Within rev-vdW-DF2, the dissociation of RhO(Me-amd)* into Rh(Me-amd)* and O* on the Rh(111) surface (Me-amd: N,N'-dimethylacetamidinate) is found to have a Rh-O distance in the transition state (breaking bond) of 2.60 Å, a magnitude of the transition state's imaginary frequency (rigid slab) of 206 cm-1, a net Bader charge on the adsorbate in the transition state of -0.79 e and a zero-point correction to the forward barrier of 0.01 eV.